Within r2SCAN, the 193Ir Mössbauer resonance in Y2Ir2Si2C [C2/m] is found to have an Ir isomer shift δ (vs. Ir metal) of 0.54 mm/s. Within r2SCAN, NdMn12 [I-4m2] is found to have a shear modulus of 57.6 GPa, a Young's modulus of 133 GPa, a Poisson's ratio of 0.16, a calculated density of 6.27 g/cm^3, a bulk modulus of 64.9 GPa and a universal anisotropy of 0.35. Ba2RhZn4 [I4/mmm] was studied in r2SCAN, where its ε1 at 633 nm equals 1.4 and its imaginary part of the relative permittivity at 633 nm equals 7.2. Within r2SCAN, PdCu6Zn [P-6m2] is found to have a worst-axis resistivity scaling figure of merit ρ0 × λ of 10.7 ×10⁻¹⁶ Ω m². Within r2SCAN, ZrF4 [P2_1/c] is found to have a per-atom electron population of the occupied Zr(4d) states of 1.4, a zirconium 4d band centre (filled states only, valence band top at zero) of -3.11 eV, a per-atom electron population of the occupied F(2p) states of 5.5 and a fluorine 2p band centre (filled states only, valence band top at zero) of -1.74 eV. MgHfIrGa [F-43m] was studied in r2SCAN, where its ε1 at 633 nm equals 3.7 and its imaginary part of the relative permittivity at 633 nm equals 15. Within r²SCAN+rVV10, CrSBr [Pmmn] is found to have an absolute value of eQV_zz/h at the sulfur nucleus of 3.64 MHz, a highest-frequency S NQR line of 2.00 MHz, a zz component of the Br electric-field-gradient tensor in its principal axis system of -21.9 ×10²¹ V/m², a Br quadrupolar asymmetry parameter ηQ of 0.06, an absolute value of eQV_zz/h at the bromine nucleus of 163 MHz and a highest-frequency Br NQR line of 81.6 MHz. Within r2SCAN, ordered Ta0.75Nb0.25Mn [Pmmm] is found to have a worst-axis resistivity scaling figure of merit ρ0 × λ of 16.0 ×10⁻¹⁶ Ω m². Within r2SCAN, Y6Mg5Sb [Cmmm] (remark: metallic, and in good metals electrons carry most of the heat) is found to have a ratio of bulk modulus to shear modulus of 1.68, a longitudinal wave speed cL of 4.69 km s⁻¹, a vt of 2.70 km s⁻¹, a Debye sound velocity vD of 3.00 km s⁻¹, a Debye temp. of 297 K and a κph,min of 0.62 W/m·K. ZrCo2Cu [P4/mmm] was studied in r2SCAN, where its bare conduction-electron plasma energy Ep equals 3.61 eV, its minimum unscreened ħω_p over polarizations equals 3.23 eV, its lowest-energy plasmon equals 15.46 eV, its solar-weighted absorptance of an optically thick sample equals 41 %, its daylight transmission at 10 nm thickness equals 11 % and its spectral width of the indefinite-permittivity range equals 0.00 eV. Within r²SCAN+rVV10, BaYMnSe4 [P-1] is found to have a convex hull distance ΔE_hull of 89 meV atom⁻¹, a cohesive energy of 4.68 eV atom⁻¹ and a calculated density of 5.33 g/cm^3. RbMgPdCl6 [C2] was studied in r²SCAN+rVV10, where its electron effective mass me* along the b direction equals 5.8 mₑ, its effective mass mn* for electrons 3° away from [101] equals 7.1 mₑ and its effective mass mn* for electrons 10° away from [10−1] equals 40 mₑ.